Q: What does WC give for Zr2In2CN3 (P4/mmm) (remark: doubtful: it includes the strain energy of another functional's geometry)?
A: The mixing enthalpy with respect to Pm-3m In4CN3 and Pm-3m Zr4CN3 is 102.1 meV/atom.

Task: estimate the LDA result for a neutral Li monovacancy in Li2HgI4 (#111) (28-atom cell).
Answer: net spin magnetisation per cell 0.999 μB and maximum spin magnetic moment on a single atom 0.197 μB

Q: What does vdW-DF-cx give for a neutral Te vacancy (site 5 of 5) in Bi3SbSTe5 (P1) (30-atom cell, from the pure elements) (remark: doubtful: it includes the strain energy of another functional's geometry)?
A: The ΔE_f is 1.39 eV.

Q: What does PET-MAD-S 1.6 (machine-learned potential) give for Na2Bi2S3Te (Cm)?
A: The bulk elastic modulus is 35 GPa.

Q: What does PBEsol give for a neutral N monovacancy (site 2 of 2) in beta-Ge3N4 (#176) (28-atom cell)?
A: The average outward movement of the atoms coordinating the defect site is -0.095 Å and the largest displacement of a host atom is 0.119 Å.

Q: What does HSE06@PBE give for ordered Cd0.375Zn0.625S (#6)?
A: The calculated bandgap is 2.80 eV.

Task: estimate the PBEsol result for the Fe3CoPdNi (010) surface (#38) (5.6 Å film).
Answer: electron work function 4.74 eV

Task: estimate the PET-OMat-S (machine-learned potential) result for YAl3N4 (#47).
Answer: ΔH_f -1.14 eV/atom